DFT results

1. IGZO (P2/m), Li–N defect pair (Li_Zn–N_O), ordered-cation cell, O site, neighbours 2 Ga + 2 Zn, d_avg = 2.03 Å, M = 2 μB (q = +2), M = 1 μB (q = +1), metastable at q = +1: r²SCAN (remark: one charge is never the lowest (negative U); such energies were too low in their lab check) vertical photoluminescence energy for electron capture at charge +2 0.24 eV, vertical absorption energy for exciting a valence band electron to the defect at charge +2 1.55 eV
2. ordered Hf0.5Zr0.5O2 (Pc), oxygen divacancy (V_O–V_O), on the O site with 2 Hf + 1 Zr neighbours at a mean 2.11 Å and the O site with 2 Hf + 2 Zr neighbours at a mean 2.19 Å, net spin 0 μB at charge -2 and 1 μB at charge -3: HSE06 (remark: one charge is never the lowest (negative U); the host also self-traps holes; such energies were too low in their lab check) vertical photoluminescence energy for hole capture at charge -3 4.51 eV
3. bixbyite In2O3 (Ia-3), Sn on In's site next to a vacancy of O, on the In site with 6 O neighbours at a mean 2.19 Å, net spin 1 μB at charge +2 and 0 μB at charge +1: HISS (remark: one charge is never the lowest (negative U); the pair isn't bound at some charges; the host also self-traps holes; such values missed their lab check) vertical photoluminescence energy for hole capture at charge +1 1.60 eV
4. magnesia (Fm-3m), vanadium dopant on a Mg site, total spin moment of 1 μB in the +2 charge state and 2 μB in the +1 charge state: DD-r2SCAN (remark: such values missed their lab check) vertical photoluminescence energy for electron capture at charge +2 4.83 eV, vertical defect-to-conduction-band transition energy, initial charge +1 7.59 eV, vertical photoluminescence energy for hole capture at charge +1 1.03 eV, vertical absorption energy for exciting a valence band electron to the defect at charge +2 3.80 eV
5. 4H-SiC (P63mc), Mg on Si's site next to Ti on Si's site, on the quasi-cubic site of Si and the quasi-cubic site of Si, net spin 2 μB at charge 0 and 1 μB at charge -1: DD-r2SCAN (remark: the spin is unsure; such values missed their lab check) vertical photoluminescence energy for electron capture at charge 0 2.38 eV, vertical defect-to-conduction-band transition energy, initial charge -1 3.04 eV, vertical photoluminescence energy for hole capture at charge -1 0.46 eV, vertical absorption energy for exciting a valence band electron to the defect at charge 0 1.12 eV
6. zincite (zinc(II) oxide), Os dopant on a Zn site, total spin moment of 1 μB in the +3 charge state and 0 μB in the +2 charge state: DD-r2SCAN (remark: such values missed their lab check) vertical photoluminescence energy for electron capture at charge +3 1.06 eV, vertical defect-to-conduction-band transition energy, initial charge +2 2.84 eV, vertical photoluminescence energy for hole capture at charge +2 0.51 eV, vertical absorption energy for exciting a valence band electron to the defect at charge +3 2.29 eV
7. m-zirconium dioxide, Mn dopant on a Zr site, total spin moment of 4 μB in the +1 charge state and 3 μB in the 0 charge state: r²SCAN (remark: the spin is unsure; such energies were too low in their lab check) vertical photoluminescence energy for electron capture at charge +1 3.32 eV
8. zincblende indium(III) phosphide (F-43m), Nb dopant on an In site, total spin moment of 1 μB in the +1 charge state and 2 μB in the 0 charge state: HISS (remark: such values missed their lab check) vertical photoluminescence energy for electron capture at charge +1 0.93 eV, vertical defect-to-conduction-band transition energy, initial charge 0 1.27 eV, vertical photoluminescence energy for hole capture at charge 0 0.46 eV, vertical absorption energy for exciting a valence band electron to the defect at charge +1 0.80 eV
9. HfSiO4 (I41/amd), N on O's site, net spin 1 μB at charge +2 and 0 μB at charge +1, in a metastable form at charge +2: HSE06 (remark: one charge is never the lowest (negative U); the same atoms are lower as another defect; the spin is unsure; such energies were too low in their lab check) vertical photoluminescence energy for electron capture at charge +2 4.82 eV, vertical absorption energy for exciting a valence band electron to the defect at charge +2 2.42 eV
10. anatase (titania), N dopant on an O site, total spin moment of 1 μB in the 0 charge state and 0 μB in the -1 charge state: HISS (remark: one charge is never the lowest (negative U); the host also self-traps holes; such values missed their lab check) vertical photoluminescence energy for hole capture at charge -1 1.08 eV, vertical absorption energy for exciting a valence band electron to the defect at charge 0 3.69 eV
11. h-boron nitride (P6_3/mmc), C dopant on a N site, total spin moment of 0 μB in the +1 charge state and 1 μB in the 0 charge state: HISS (remark: such values missed their lab check) vertical photoluminescence energy for electron capture at charge +1 5.72 eV, vertical absorption energy for exciting a valence band electron to the defect at charge +1 0.53 eV
12. cubic Y2O3 (Ia-3), Sb on Y's site, on the Y site with 6 O neighbours at a mean 2.28 Å, net spin 1 μB at charge +1 and 0 μB at charge 0: HISS (remark: one charge is never the lowest (negative U); such values missed their lab check) vertical photoluminescence energy for electron capture at charge +1 1.62 eV, vertical defect-to-conduction-band transition energy, initial charge 0 4.74 eV